CdPbP2 (I-42d) / DFT (r2SCAN) / elastic constant C44: 36.34 GPa / Poisson's ratio (Hill average): 0.297 / longitudinal speed of sound in a polycrystal: 3.950 km/s / transverse speed of sound in a polycrystal: 2.123 km/s / elastic Debye temperature: 235.0 K
NbSc2LiO6 (No. 146) / MACE-MPA-0 (machine-learned potential) / elastic constant C44: 50.57 GPa / Poisson's ratio (Hill average): 0.239 / longitudinal speed of sound in a polycrystal: 6.553 km/s / transverse speed of sound in a polycrystal: 3.838 km/s / elastic Debye temperature: 553.2 K
Al5In2As6P (No. 160) / PET-OMAD-S (machine-learned potential) / elastic constant C44: 27.90 GPa / Poisson's ratio (Hill average): 0.284 / Vickers hardness (empirical estimate): 4.889 GPa / longitudinal speed of sound in a polycrystal: 5.062 km/s / transverse speed of sound in a polycrystal: 2.782 km/s / elastic Debye temperature: 320.3 K
GaCuLaCa (No. 216) / vdW-DF-C09 / elastic constant C44: 38.42 GPa / Poisson's ratio (Hill average): 0.284 / longitudinal speed of sound in a polycrystal: 4.158 km/s / transverse speed of sound in a polycrystal: 2.284 km/s / elastic Debye temperature: 265.1 K
Cs2SrCl4 (I4/mmm) / PET-OMat-S (machine-learned potential) / elastic constant C44: 5.24 GPa / Poisson's ratio (Hill average): 0.295 / longitudinal speed of sound in a polycrystal: 3.024 km/s / transverse speed of sound in a polycrystal: 1.630 km/s / elastic Debye temperature: 157.4 K
ordered Rb0.5Na0.5LiS (No. 99) / PET-OMat-S (machine-learned potential) / elastic constant C44: 7.32 GPa / Poisson's ratio (Hill average): 0.268 / longitudinal speed of sound in a polycrystal: 4.192 km/s / transverse speed of sound in a polycrystal: 2.359 km/s / elastic Debye temperature: 277.4 K
AlGa2P2N (No. 119) / PET-OMAD-S (machine-learned potential) / elastic constant C44: 66.02 GPa / Poisson's ratio (Hill average): 0.288 / Vickers hardness (empirical estimate): 7.672 GPa / longitudinal speed of sound in a polycrystal: 6.560 km/s / transverse speed of sound in a polycrystal: 3.581 km/s / elastic Debye temperature: 463.0 K
In2HgSrGe (No. 107) / PET-MAD-S 1.6 (machine-learned potential) / elastic constant C44: 11.43 GPa / Poisson's ratio (Hill average): 0.376 / longitudinal speed of sound in a polycrystal: 2.874 km/s / transverse speed of sound in a polycrystal: 1.282 km/s / elastic Debye temperature: 144.9 K
TlKO2 (No. 164) / PET-MAD-S 1.6 (machine-learned potential) / elastic constant C44: 16.37 GPa / Poisson's ratio (Hill average): 0.342 / longitudinal speed of sound in a polycrystal: 4.047 km/s / transverse speed of sound in a polycrystal: 1.983 km/s / elastic Debye temperature: 263.2 K
MoRu3Ge2 (P4/mmm) / PET-OMAD-S (machine-learned potential) / elastic constant C44: 116.4 GPa / Poisson's ratio (Hill average): 0.302 / longitudinal speed of sound in a polycrystal: 6.021 km/s / transverse speed of sound in a polycrystal: 3.205 km/s / elastic Debye temperature: 445.5 K
AlTi2Si (No. 123) / MACE-MPA-0 (machine-learned potential) / elastic constant C44: 104.1 GPa / Poisson's ratio (Hill average): 0.298 / longitudinal speed of sound in a polycrystal: 7.351 km/s / transverse speed of sound in a polycrystal: 3.942 km/s / elastic Debye temperature: 530.8 K
TiFe4S4 (I4/m) / PET-OMat-S (machine-learned potential) / elastic constant C44: 25.56 GPa / highest zone-centre vibration of the computed cell: 365.4 cm⁻¹ / energy of mixing from Ti5S4 and Fe5S4 in the I4/m structure: 39.58 meV/atom / Poisson's ratio (Hill average): 0.333 / longitudinal speed of sound in a polycrystal: 4.843 km/s / transverse speed of sound in a polycrystal: 2.422 km/s